* W3N8 in Cmmm, #65, -1% (100) biaxial strain: SCAN near-Fermi-level density of states (DOS, window half-width ≈ 0.4 eV) 0.733 states/eV per atom